With PBEsol, we obtain for Ga3PSb2 (P3m1) (+2% uniaxial strain along [11-20]) a mean atomic volume of 25.9 Å3/atom.
Calculations on L21 SnFe2Ti (-0.5% biaxial strain in the (001) plane) with PBE yield an E(ε) − E(0) of 0.844 meV per atom and an average in-plane normal stress (+ tensile, − compressive) of -1.859 GPa.
Calculations on Au3NaS2 (C2/m) with PBE yield a m_h* (harmonic average over directions) of 1.874 m0.
With GFN1-xTB (tight binding), we obtain for GaInN2 (P-4m2) (-2% biaxial strain in the (001) plane) an E(ε) − E(0) of 4.305 meV per atom and an average in-plane normal stress (+ tensile, − compressive) of -2.349 GPa.
Calculations on Sn2NaAs2 (R-3m) with BLYP yield a density of states N(E) averaged over approximately E_F ± 0.2 eV of 0.367 states/eV per atom.
With PBE, we obtain for Sn3Pb4S5Se2 (R3m) (-3% biaxial strain in the (0001) plane) a lattice constant a of 4.115 Å, a c lattice constant of 74.93 Å, a crystal density of 6.814 g/cc, an average distance from each atom to its closest neighbor of 2.947 Å, a shortest S–neighbor distance in the first coordination shell of 2.906 Å and a maximum first-shell S–neighbour separation r_max of 2.986 Å.
Calculations on InSn4 (Ccce) with PET-MAD-S 1.6 (machine-learned potential) yield a formation energy of 0.16 eV/atom.
Calculations on NiCoRu2Si8 (R3m) with vdW-DF-cx (remark: doubtful: it includes the strain energy of another functional's geometry) yield a formation energy of -0.37 eV/atom.